{"formula": "Sn at the Σ17 (530)/[001] STGB of body-centered cubic Mo", "case": "substitutional at the most open Mo site, one solute per 0.87 nm²", "xc": "r2SCAN", "remark": "this method missed its lab check", "solute binding energy relative to a substitutional site in bulk Mo, negative if bound [eV]": -0.76}
{"formula": "cluster of 3 Mo atoms on the bare MgO(100) surface", "case": "lowest-energy 2D structure, lying flat", "xc": "r2SCAN+rVV10", "shortest Mo-Mo distance in the cluster [Å]": 2.21, "d_min(O_surf) [Å]": 2.16, "total Bader charge of the cluster [e]": -0.14, "Σm_Hirshfeld over the cluster atoms (spin only) [Bohr magnetons]": 1.6, "adhesion energy relative to the free cluster frozen in its supported geometry (positive = bound) [eV]": 3.02}